Computed values

Formula & Space group & System & Functional & Remark & Result \\
\hline
the gas-phase ion-pair formation e⁻ + TaCl3(OtBu) → TaCl2(OtBu)⁺ + Cl⁻ + e⁻ & - & - & ωB97M-V//ωB97X-D3(BJ) & not checked against measurements & thermodynamic energy threshold E$_{thr}$ at 0 K 7.40 eV \\
amorphous TiO2 with 4.1 OH per nm² & - & reaction O-[C3H9Si]* + Ti(NMe2)4 → O-Ti(NMe2)3* + [C3H9Si]NMe2 (Ti(NMe2)4 = tetrakis(dimethylamido)titanium) at a full inhibitor layer of (dimethylamino)trimethylsilane (bound by SiMe3(NMe2) + H* → SiC3H9* + C2H7N; 3.4 per nm²), 1.46 nm² cell, gas at 10 Pa & transition-state theory on rev-vdW-DF2//r2SCAN+rVV10 & not checked against measurements; an unconfirmed saddle; one patch of a glass that a learned potential made; the separated products may be too high; with estimated vibrations & log10 of the net turnover frequency in s⁻¹ at 150 °C, neglecting competing reactions -31.4; log10 of the net turnover frequency in s⁻¹ at 250 °C, neglecting competing reactions -26.8; log10 of the net turnover frequency in s⁻¹ at 350 °C, neglecting competing reactions -23.7 \\
individual Au atom on an uncovered GaN(10$\bar{1}$0) substrate & - & - & r2SCAN+rVV10 & - & shortest distance to an Ga atom at the transition state of the lowest-barrier hop 2.37 angstrom; height h at the TS of the most favorable hop, above the top atom of the clean surface 2.22 angstrom; atoms-in-molecules (AIM) charge at the saddle point of the minimum-barrier hop -0.38 e; magnitude of the adatom's Hirshfeld magnetic moment (spin only) at the easiest hop's transition state 0.12 μ_B \\
β-Si3N4(0001) with 6.0 OH and 6.0 NH per nm² & - & reaction O-H* + Mo(C6H6)2 → O-Mo(C6H6)(C6H6·H)*, 1.50 nm² cell & rev-vdW-DF2//r2SCAN+rVV10 & not checked against measurements; a structure isn't fully relaxed; the slab has a lower form & reaction energy from the separated reactants to the adsorbed products -0.14 eV \\
NiSi & Pnma & free-standing 0.67 nm thick (010) film, 4 atomic layers, with 3.5 F atoms/nm² adsorbed in an ordered layer on the top face & r²SCAN & - & DOS at E$_{F}$ per conductor atom 0.360 states/(eV atom) \\
HCN* dissociation to CH* + N* over Si-precovered, Si-terminated tetragonal MoSi$_{2}$(112) (16.9 adatoms/nm²) & - & cell cross-section 1.24 nm^2 & optB88-vdW//rev-vdW-DF2 & the same calculation in rev-vdW-DF2 missed its lab check on clean surfaces' barriers; the layer has a lower arrangement that the search missed; the barrier may be too high, as the path starts above the reactants' lowest state; the surface itself rearranges; counts from the reactant's rearranged layer; the top may be too high, as its layer is in a higher form than the reactant's & TS energy vs. gas-phase reactant -0.70 eV; change in apparent activation energy relative to the clean surface, both measured from the gas phase -0.12 eV \\
Cu-Al compound Cu$_{3}$Al & No. 59 & Al vacancy defect, a < b setting & r²SCAN & this method missed its lab check on diffusion in compounds; its lowest form is Cu vacancy plus Cu on Al's site & migration barrier along the a axis 1.12 eV; activation energy for diffusion along a (formation + migration), stoichiometric crystal at 300 °C 2.47 eV; migration energy along a, referenced to the lowest-energy metastable state on the migration path 1.08 eV; saddle-point energy relative to the unreconstructed defect, along a 0.95 eV; migration energy along the b axis 1.12 eV; b-axis diffusion activation energy, E$_{f}$ + E$_{m}$, stoichiometric crystal at 300 °C 2.47 eV \\
reaction of H$_{2}$SO$_{4}$ with Ga(OH)$_{2}$(H$_{2}$O)–NHGa(OH)$_{2}$(H$_{2}$O) (model compound for GaN) that cleaves the Ga–N linkage in aqueous solution & - & 3 additional explicit water molecules, 1 M preassociated etchant, incoming ligand binds to the metal first & ωB97M-V/C-PCM//B3LYP-D4 & this method missed its lab check; includes the metal's uptake of water; the metal may hold too few waters; forms with a further bridge, which can be much lower, were left out & Gibbs free energy of the reactant complex relative to the separated reactants at 25 °C -29.5 kJ/mol; Gibbs energy with respect to the infinitely separated reactants of the intermediate with the bond intact and a new group other than water coordinated to the metal at 25 °C -76.2 kJ/mol; relative free energy of TS2 at 25 °C (Ga-N cleavage, separated reactants taken as zero) -19.4 kJ/mol; G(product complex) − G(separated reactants) at 25 °C -79.6 kJ/mol \\